Computed values

RhAgF6 (010) surface (P-1), F termination above 2 F by r2SCAN => surface energy γ 0.17 J m-2
ordered Hf0.25Zr0.75O2 (P-1), O vacancy (v_O) diffusion, ion charge: -2, path: the easiest by HSE06 on a learned potential's paths => migration energy barrier 0.83 eV
CuYOSe (P4/nmm), v_Cu by r²SCAN with HSE06 band edges => (0/-) defect level above the top of the valence band 0.04 eV, (0/-) defect level below the bottom of the conduction band 2.39 eV
LuxGd1−xTaO4 (x = 0.125) (P2/c), random substitutional alloy by HSE06 => computed E_gap 5.68 eV
InScSe2 (R3m), v_Sc, in the growth that favours it most by r²SCAN+rVV10 with HSE06 band edges => energy of defect formation with the Fermi level at the gap centre 0.39 eV
ordered ZnTe0.8S0.2 (010) surface (Imm2), Zn termination above Te, Te, Zn and ZnS, from the bulk band edges by r²SCAN+rVV10 => electron affinity (EA) 3.70 eV
Be3SrO4 (P-62c), Sr_i, in the growth that favours it most by r²SCAN with HSE06 band edges => E_f(q = +2, EF = E_VBM) -5.27 eV, E_f(q = 0, EF = E_VBM) 4.25 eV
Y0.5Sc1.5Si2O7 (C2/m), random alloy by r2SCAN => formation energy per atom -3.45 eV atom⁻¹
ordered In0.5Al0.5As (R3m), As_i, in the growth that favours it most by r²SCAN+rVV10 with HSE06 band edges => E_f(q = +1, EF = E_VBM) 2.33 eV, E_f(q = 0, EF = E_VBM) 2.74 eV, E_f(q = -1, EF = E_VBM) 3.46 eV
bixbyite Gd2O3 (110) surface, Gd4O6 termination above GdO2 and, on the other side, GdO2 termination above O by r2SCAN => surface energy γ̄ (mean of top and bottom surfaces) 1.22 J m-2, energy of filled surface states above the top of the valence band 0.24 eV, E_CBM − ESS (lowest unoccupied surface state) 0.44 eV, half the trace of the mean surface stress tensor (tensile positive) 0.2 N/m
Mg2BaP2 (P-3m1), v_Mg by HSE06 => (4+/3+) defect level above the top of the valence band 0.35 eV, (4+/3+) defect level below the bottom of the conduction band 1.44 eV, (-/2-) defect level above the top of the valence band 0.62 eV, (-/2-) defect level below the bottom of the conduction band 1.17 eV
BiTeI (P21/m), Te_i, in equilibrium with the phases into which the crystal would decompose by r²SCAN+rVV10 with HSE06 band edges (remark: further charges may be stable) => energy of defect formation with the Fermi level at the gap centre 1.99 eV
AlCdSbTe (R3m) by r²SCAN+rVV10 with HSE06 band edges => p-type pinning energy E_pin(p) − E_VBM 0.28 eV, n-type pinning energy below the conduction band minimum 0.40 eV
NiAs-type TiAs (P63/mmc), (10-11) surface, ending in half a plane of Ti over As by r2SCAN => shift of the outer Ti atoms toward the vacuum, relative to the slab midplane -0.49 Å
perovskite HfSrS3 (Pnma), Nb_Hf by r²SCAN with HSE06 band edges (remark: further charges may be stable) => (+/0) defect level above the top of the valence band 1.52 eV, (+/0) defect level below the bottom of the conduction band 0.80 eV, (-/2-) defect level above the top of the valence band 2.22 eV, (-/2-) defect level below the bottom of the conduction band 0.10 eV
Al20V2Gd (110) surface (Fd-3m), a half layer of VAl termination above 2 Al by r2SCAN => μ_loc (topmost Gd atoms) 7.10 μB